First-principles data

We ran r2SCAN+D4 on C5H7S2Cl [P2_1/m, monoclinic] (window: 350 800) and found that its position of the strongest Raman peak between 350 and 800 cm⁻¹ is 515 cm⁻¹, its scattering efficiency S of the strongest band at Raman shifts from 350 to 800 cm⁻¹ is 1068.0 10⁻⁹ per cm and steradian, its total Raman efficiency S_tot in the 350–800 cm⁻¹ window without LO lines is 1517.8 10⁻⁹ per cm and steradian, its peak area of the strongest Raman mode in the 350–800 cm⁻¹ region normalized to the area of the entire spectrum is 22 % and its highest Γ-point phonon frequency without LO–TO splitting is 3178 cm⁻¹.